First-principles data

DFT-HSE06 run on Si, (Oᵢ + Pt_{Si}) complex, charge +1, spin 1/2, about Cs symmetry, nucleus: Si with 4 Si at 2.35 to 2.37 Å, 6.03 Å from the atom with the most spin, mean of 2 alike (remark: probably depends on the cell's size) finished: net spin on the atom (in its Voronoi cell) = 0.019 electrons, net s spin on the atom (in its PAW sphere) = 0.001 electrons, net p spin on the atom (in its PAW sphere) = 0.008 electrons, net d spin on the atom (in its PAW sphere) = 0.001 electrons
r²SCAN on HSE06 geometries run on 4H-SiC [P6₃mc], Ni_{Si} defect, 4H polytype, charge -1, spin 3/2, on the hexagonal site of Si, about C3v symmetry, nucleus: C with 4 Si at 1.88 to 1.90 Å, 4.77 Å from the atom with the most spin, mean of 3 alike finished: net spin on the atom (in its Voronoi cell) = 0.014 electrons